Simulation summary

CaCdAl4Ge2 [R-3m] / PBEsol / formation energy: -0.13 eV/atom
In2Al3As4P [I-4m2] / HSE06 / formation energy: -0.52 eV/atom
V3W3RhGa [R3] / PBEsol / formation energy: -0.12 eV/atom
YSc4N5 [I4/m] / LDA (remark: doubtful: it includes the strain energy of another functional's geometry) / formation energy: -2.24 eV/atom
Sc3Ga [Immm] / r2SCAN / formation energy: -0.38 eV/atom
K2SF2Cl4 [I4/mmm] / PBEsol / formation energy: -1.43 eV/atom
TiCrC [R3m] / r2SCAN / formation energy: -0.26 eV/atom
Co2WSi2 [I4/mmm] / r2SCAN / formation energy: -0.08 eV/atom
KZn4P3 [R-3m] / PBEsol+D3(BJ) / formation energy: -0.22 eV/atom
VW3Se5Te3 [P3m1] / HSE06 (remark: doubtful: it includes the strain energy of another functional's geometry) / formation energy: -0.27 eV/atom
WMo2NbSe8 [P3m1] / SevenNet-0 (machine-learned potential) (remark: doubtful: it includes the strain energy of another functional's geometry) / formation energy: -0.72 eV/atom
Y2PdCu3Ga4 [P-4m2] / r2SCAN+rVV10 / formation energy: -0.58 eV/atom
Cr2HgN [Pmmn] / OFR2 (remark: doubtful: it includes the strain energy of another functional's geometry) / formation energy: -0.15 eV/atom
Pt4GeSe5 [R-3m] / PET-OMat-S (machine-learned potential) / formation energy: -0.05 eV/atom
Y2Pt10Al3Ga [Amm2] / SCAN+rVV10 (remark: doubtful: it includes the strain energy of another functional's geometry) / formation energy: -1.18 eV/atom
Mo2N [P42/mnm] / WC / formation energy: -0.45 eV/atom [experimental value: Mo2N (phase not stated): formation enthalpy = -19.5 kcal/mol (298 K)]
Mo2SbTe3 [P-3m1] / vdW-DF2 (remark: doubtful: it includes the strain energy of another functional's geometry) / formation energy: 0.49 eV/atom
SrFe2O4 [Imma] / vdW-DF-cx (remark: doubtful: it includes the strain energy of another functional's geometry) / formation energy: -1.76 eV/atom
Ag2AlBO4 [I-4] / r2SCAN / formation energy: -1.90 eV/atom
ScZrBi [P4/nmm] / WC / formation energy: -0.55 eV/atom
Hf2MnOs3 [R-3m] / r2SCAN / formation energy: -0.47 eV/atom
NaHf2N3 [P-3m1] / PET-OMAD-S+D3(BJ) (machine-learned potential) / formation energy: -1.67 eV/atom
YLuAg4O8 [I-4] / optPBE-vdW (remark: doubtful: it includes the strain energy of another functional's geometry) / formation energy: -1.53 eV/atom
Nb3Ru3Ga2 [R3m] / r2SCAN / formation energy: -0.37 eV/atom